PBE predicts that a Mo_Si center (site 2 of 5) in silicon carbide (SiC) (space group P3m1) (substitution level 1/20) (remark: doubtful: the moment doesn't fit the electron count, so bands are partly filled on this k-mesh) has a total spin moment per cell of 0.876 μB and a max. atomic spin moment ms of 0.679 μB.

rVV10 predicts that S substituting for Cl (site 1 of 2) in α-MoCl3 (space group C2/m) (1 in 24) has a total spin moment per cell of 1 μB and a max. atomic spin moment ms of 1.253 μB.

PBEsol predicts that a C_N center (site 2 of 8) in GeSi5N8 (space group Pm) (with 6.25% carbon) has a total spin moment per cell of 1 μB and a max. atomic spin moment ms of 0.371 μB.

LDA gives Co substituting for Li in KLiTe (space group P4/nmm) (under +1.5% of biaxial strain in the (001) plane, 25% Co) a total spin moment per cell of 2 μB and a max. atomic spin moment ms of 1.631 μB.